Simulation summary

gallium monophosphide, O dopant on a P site adjacent to a Cd dopant on a Ga site (O_P–Cd_Ga), charge -2
functional: r2SCAN meta-GGA
Bader charge of Ga (mean over 2 atoms 2.5 Å from the defect's centre): 1.05 e
Bader charge of Ga (one atom 2.6 Å from the defect's centre): 0.45 e
Bader charge of P (one atom 2.9 Å from the defect's centre): -0.79 e
Bader charge of P (mean over 2 atoms 3.4 Å from the defect's centre): -0.81 e
Bader charge of P (mean over 2 atoms 3.7 Å from the defect's centre): -0.80 e
Bader charge of P (one atom 3.8 Å from the defect's centre): -0.82 e

Ta2N (P-31m), Ga on Ta's site
functional: r2SCAN meta-GGA
Bader charge of Ga: 0.21 e
magnetic moment of Ga: 0 μB
relaxation volume: 0.0 Å³
shortest Ga-N distance: 2.27 Å
shortest Ga-Ta distance: 2.82 Å

gallium(III) antimonide, O dopant on a Sb site (O_Sb), charge +1, atom: Ga with 1 O at 2.02 Å and 3 Sb at 2.67 to 2.75 Å, 2.0 Å from the defect
functional: r2SCAN meta-GGA
Bader charge of Ga (ground state): 0.66 e
change in the Bader charge of Ga (from the perfect crystal): 0.35 e

clean GaN(101̄0) surface, surface Ga atom (bonded to 3 N, and to N of the adsorbate; 0.1 Å below the adsorbate-free surface's top heavy atom; one of 2 alike) beside reacted SiH(NMe2)3 (split into C4H13N2Si (on Ga and N) and C2H6N (on Ga)), coverage 1.01 per nm²
functional: r2SCAN on r2SCAN+rVV10 geometries
remark: other products may be lower
Bader charge of Ga (ground state): 1.61 e
Bader charge of Ga (with the core hole, counting its charge): 1.92 e
range of the initial-state Ga 2p3/2 shifts over the like atoms (highest less lowest): 0.09 eV

clean GaAs(110) surface, surface Ga atom (bonded to 3 As, and to Co of the adsorbate; 0.3 Å below the adsorbate-free surface's top heavy atom) beside intact adsorbed CoCp(CO)2, coverage 0.74 per nm²
functional: r2SCAN on r2SCAN+rVV10 geometries
Bader charge of Ga (ground state): 0.66 e
Bader charge of Ga (with the core hole, counting its charge): 0.53 e

single Ga atom on freestanding monolayer 1H-WSe₂ with an O_Se substitutional defect in the upper face, where it lands from below
functional: r2SCAN+rVV10
Bader charge of Ga: 0.59 e
shortest Ga-Se distance: 2.73 Å

ScAl (Pm3̄m, No. 221), Ga diffusing by the vacancy mechanism, on Al's site, paired with a vacancy of Al
functional: r2SCAN meta-GGA
Bader charge of Ga (at the transition state): -1.61 e
magnetic moment of Ga (at the transition state): 0 μB
relaxation volume (at the transition state): 7.2 Å³
shortest Ga-Sc distance (at the transition state): 2.87 Å
shortest Ga-Al distance (at the transition state): 3.27 Å

α-cristobalite SiO2(101) with 4.9 single silanols per nm², Ga atom (in C2H4Ga; bonded to 2 C, and to 2 O of the surface) of the adsorbed product of the step O-GaEt2* → O-Ga(CH2CH2)* + C2H6 (earlier: GaEt3 binds at O-H and loses Et as C2H6), coverage 0.61 per nm²
functional: r2SCAN on r2SCAN+rVV10 geometries
remark: the product may have lower forms
Bader charge of Ga (ground state): 1.47 e
Bader charge of Ga (with the core hole, counting its charge): 1.74 e
adsorbate's gain of Bader electrons with the core hole (which overstates the charge transfer): 0.28

alpha-Al2O3 (R-3c), Ga on Al's site next to Ga on Al's site, charge 0, atom: Ga with 6 O at 1.90 to 2.05 Å, part of the defect
functional: r2SCAN meta-GGA
Bader charge of Ga (ground state): 1.98 e

an extra Ga atom in amorphous TiO2, charge +3, mean over cells
functional: r2SCAN meta-GGA
remark: a learned potential made the glass
Bader charge of Ga (at the transition state of migration): 1.94 e
net spin moment (at the transition state of migration): 0.0 μB
distance from Ga to its nearest atom (at the transition state of migration): 1.76 Å
strain energy of the glass (at the transition state of migration): 5.32 eV

hydroxylated β-Ga2O3(010), with 5.8 terminal OH and 5.8 bridging OH per nm², surface Ga atom (bonded to 5 O, and to Cl of the adsorbate; 1.7 Å below the adsorbate-free surface's top heavy atom) beside reacted HCl (split into Cl (on Ga) and H (on O)), coverage 0.73 per nm²
functional: r2SCAN on r2SCAN+rVV10 geometries
remark: other products may be lower
Bader charge of Ga (ground state): 1.95 e
Bader charge of Ga (with the core hole, counting its charge): 2.33 e

m-zirconium(IV) oxide, Y dopant on a Zr site adjacent to a Ga dopant on a Zr site (Y_Zr–Ga_Zr), charge -2, atom: Ga with 6 O at 1.91 to 2.18 Å, part of the defect
functional: r2SCAN meta-GGA
Bader charge of Ga (ground state): 1.99 e